Computed values

HN(CH3)2* on Si-terminated TiSi2(021) (C49 phase, cell with a < c < b); RPBE//rev-vdW-DF2 (remark: the same calculation in rev-vdW-DF2 missed its lab check); E_ad (negative = bound) -0.46 eV; reaction energy to form it from the gases CH4, NH3 and H2 1.73 eV
HF adsorbed on amorphous Al2O3 with 7.2 OH per nm², coverage 0.90 per nm², intact; ωB97M-V//r²SCAN+rVV10 (remark: not checked against measurements; one small patch, and a learned potential made the glass; the surface is metastable, as it has a lower form; at best metastable, as a reacted form is lower in r2SCAN+rVV10); energy of adsorption, negative when adsorption is favorable -0.80 eV
MoO2I/Mo(110) adsorption system; optB88-vdW//rev-vdW-DF2 (remark: the same calculation in rev-vdW-DF2 missed its lab check; a bond is so stretched that an adsorbate may be little more than its pieces; some starts fell apart, so it may be short-lived); E_ad (negative = bound) -6.22 eV; energy of formation from Mo(s), HI(g), H2O(g) and H2(g) -4.78 eV
MeOH adsorbed on hydroxylated bixbyite In2O3(111), with 3.4 bridging OH per nm², coverage 0.56 per nm², intact; rev-vdW-DF2//r²SCAN+rVV10 (remark: not checked against measurements); energy of adsorption, negative when adsorption is favorable -1.04 eV
EtOH adsorbed on fluorinated monoclinic HfO2(-111), with 18.3 F per nm², intact molecule, surface coverage 0.76 nm^-2; r²SCAN+rVV10 (remark: not checked against measurements; the surface is metastable, as it has a lower form; a bond of the surface opens); energy of adsorption, negative when adsorption is favorable -1.45 eV
Cl2 on a-Si3N4 with 4.3 NH2 and 4.3 NH per nm², intact molecule, surface coverage 0.86 nm^-2; HSE06-D3//r²SCAN+rVV10 (remark: not checked against measurements; one small patch, and a learned potential made the glass; the surface is metastable, as it has a lower form); energy of adsorption, negative when adsorption is favorable -0.92 eV
H2O2 adsorbed on fluorinated rutile TiO2(110), with 5.2 terminal F and 5.2 bridging F per nm², coverage 0.87 per nm², intact; ωB97M-V//r²SCAN+rVV10 (remark: not checked against measurements; depends on the slab's thickness; the surface is metastable, as it has a lower form); energy of adsorption, negative when adsorption is favorable -0.34 eV
AlH2Br adsorbate on Al-terminated γ-TiAl (110); optB88-vdW//rev-vdW-DF2 (remark: the same calculation in rev-vdW-DF2 missed its lab check; a bond is so stretched that an adsorbate may be little more than its pieces); E_ad (negative = bound) -2.10 eV; formation energy E_f with respect to solid aluminum and gaseous HBr and H2 -2.48 eV
HF adsorbed on GaN(10-10) carrying a single OH on every top-layer Ga and a single H on every top-layer N, intact molecule, surface coverage 1.01 nm^-2; HSE06-D3//r²SCAN+rVV10 (remark: not checked against measurements); energy of adsorption, negative when adsorption is favorable -0.77 eV
atomic F adsorbed on TiN(111), with a full layer of F in the places of the next N, at an adsorbate coverage of 1.08 per square nanometre; r²SCAN+rVV10 (remark: not checked against measurements; an idealized termination; a bond of the surface opens); energy of adsorption, negative when adsorption is favorable -4.13 eV; energy of adsorption from half an isolated F2 molecule -3.27 eV
MeSH adsorbed on a free monolayer of MoS2, intact molecule, surface coverage 0.72 nm^-2; r²SCAN+rVV10 (remark: not checked against measurements); energy of adsorption, negative when adsorption is favorable -0.27 eV
CH3Br(ads) on Al3Sc(111) with Al/Sc termination; RPBE//rev-vdW-DF2 (remark: the same calculation in rev-vdW-DF2 missed its lab check); E_ad (negative = bound) -0.15 eV; reaction energy to form it from the gases CH4, HBr and H2 0.69 eV
TiCl4/GaP(110) adsorption system with a bare substrate, intact molecule, surface coverage 0.80 nm^-2; rev-vdW-DF2//r²SCAN+rVV10 (remark: the same calculation in r2SCAN+rVV10 missed its lab check); energy of adsorption, negative when adsorption is favorable -0.91 eV
atomic fluorine on clean p(2×2)-reconstructed Ge(100) with asymmetric dimers, at an adsorbate coverage of 0.78 per square nanometre; ωB97M-V//r²SCAN+rVV10 (remark: the same calculation in r2SCAN+rVV10 missed its lab check); energy of adsorption, negative when adsorption is favorable -4.46 eV; energy of adsorption from half an isolated F2 molecule -3.64 eV
HCl adsorbed on α-cristobalite SiO2(101) with 4.9 NH2 per nm², coverage 0.61 per nm², intact; RPA+rSE@PBEsol//r²SCAN+rVV10 (remark: not checked against measurements; the surface is metastable, as it has a lower form; at best metastable, as a reacted form is lower in r2SCAN+rVV10); energy of adsorption, negative when adsorption is favorable -0.40 eV
PH3 on a NiSi(010) surface terminated by both Ni and Si atoms (indexed with b < a < c); rev-vdW-DF2 (remark: this method missed its lab check); E_ad (negative = bound) -1.03 eV
PhSH adsorbed on W(110), with half a layer of O in threefold hollows (2×1), intact molecule, surface coverage 0.88 nm^-2; vdW-DF2 (remark: not checked against measurements); energy of adsorption, negative when adsorption is favorable -0.86 eV
Al(CH3CH(CH2)CH3)2(CH2CHCH2) adsorbed on Al/Rh-terminated RhAl(110); RPBE//rev-vdW-DF2 (remark: the same calculation in rev-vdW-DF2 missed its lab check; a bond is so stretched that an adsorbate may be little more than its pieces); E_ad (negative = bound) -0.82 eV; formation energy E_f with respect to solid aluminum and gaseous CH4 and H2 9.31 eV
EtSH adsorbed on fluorinated β-Ga2O3(010), with 2.9 terminal F and 8.7 bridging F per nm², intact molecule, surface coverage 0.73 nm^-2; RPBE-D3//r²SCAN+rVV10 (remark: not checked against measurements; the surface is metastable, as it has a lower form; a bond of the surface opens); energy of adsorption, negative when adsorption is favorable -1.40 eV
CH3C(CH3)NH adsorbed on Si-terminated hexagonal MoSi2(10-11); rev-vdW-DF2 (remark: this method missed its lab check); E_ad (negative = bound) -1.94 eV; reaction energy to form it from the gases CH4, NH3 and H2 1.19 eV
cyclic surface species [C(CHCH3)CHCHCHCH] on the Si termination of CoSi2(111); rev-vdW-DF2 (remark: this method missed its lab check); E_ad (negative = bound) -1.68 eV; ΔE_f [CH4(g)/H2(g) reference] 6.60 eV
N2 adsorbed on the (0001) face of ruthenium with an existing adlayer of 1.9 EtCp/nm², in-plane cell area 1.59 nm²; optB88-vdW//rev-vdW-DF2 (remark: the same calculation in rev-vdW-DF2 missed its lab check on clean surfaces); E_ad (negative = bound) -0.86 eV
BF3 on the (0001) surface of θ-TaN with a full NH layer in the positions of the next N, intact molecule, surface coverage 1.12 nm^-2; rev-vdW-DF2 (remark: not checked against measurements; an idealized termination; a bond of the surface opens); energy of adsorption, negative when adsorption is favorable -0.74 eV
HfBr4 on 1 ML OH-capped 4H-SiC(0001) (one OH atop each top Si), intact molecule, surface coverage 1.02 nm^-2; HSE06-D3//r²SCAN+rVV10 (remark: not checked against measurements; an idealized termination); energy of adsorption, negative when adsorption is favorable -1.12 eV
CH3N(CH3)CH2C(CH3)O/Ni(111) adsorption system; r²SCAN+rVV10//rev-vdW-DF2 (remark: the same calculation in rev-vdW-DF2 missed its lab check); E_ad (negative = bound) -2.11 eV; ΔE_f [CH4(g)/H2O(g)/NH3(g)/H2(g) reference] 4.00 eV
GaMe3 adsorbed on Si0.5Ge0.5(100)-(2×1), with one H on each dimer atom, intact molecule, surface coverage 0.82 nm^-2; RPBE-D3//r²SCAN+rVV10 (remark: not checked against measurements; one random arrangement of the alloy; at best metastable, as a reacted form is lower in r2SCAN+rVV10); energy of adsorption, negative when adsorption is favorable -0.42 eV
Si2H6 on F-terminated wurtzite ZnO(10-10), 11.9 F per nm², intact molecule, surface coverage 0.75 nm^-2; rev-vdW-DF2//r²SCAN+rVV10 (remark: not checked against measurements; the surface is metastable, as it has a lower form; at best metastable, as a reacted form is lower in r2SCAN+rVV10); energy of adsorption, negative when adsorption is favorable -0.36 eV
adsorbed F atom on B-precovered Ir(211), B precoverage 16.4 × 10¹⁴ cm⁻², in-plane cell area 1.09 nm²; r²SCAN+rVV10//rev-vdW-DF2 (remark: the same calculation in rev-vdW-DF2 missed its lab check on clean surfaces); E_ad (negative = bound) -5.58 eV; adsorption energy difference from the bare surface (positive if weaker) -1.38 eV
Hhfac adsorbed on Rh(211), Hhfac: hexafluoroacetylacetone (enol); optB88-vdW//rev-vdW-DF2 (remark: the same calculation in rev-vdW-DF2 missed its lab check); E_ad (negative = bound) -2.24 eV; ΔE_f [H2O(g)/CH4(g)/HF(g)/H2(g) reference] 7.30 eV
CH4 adsorbed on clean Si(100)-(2×2), primitive cell, buckled dimers, intact molecule, surface coverage 0.85 nm^-2; rev-vdW-DF2//r²SCAN+rVV10 (remark: the same calculation in r2SCAN+rVV10 missed its lab check); energy of adsorption, negative when adsorption is favorable -0.18 eV
AlH2(Me-amd) adsorbed on Al/Co-terminated CoAl(110), Me-amd: N,N'-dimethylacetamidinate; r²SCAN+rVV10//rev-vdW-DF2 (remark: the same calculation in rev-vdW-DF2 missed its lab check; the slab's lower magnetic state isn't used); E_ad (negative = bound) -4.25 eV; energy of formation from Al(s), CH4(g), NH3(g) and H2(g) 0.51 eV
WF6 adsorbed on hydroxylated rutile SnO2(110), with 4.7 terminal OH and 4.7 bridging OH per nm², coverage 0.78 per nm², intact; rev-vdW-DF2//r²SCAN+rVV10 (remark: not checked against measurements; depends on the slab's thickness); energy of adsorption, negative when adsorption is favorable -0.22 eV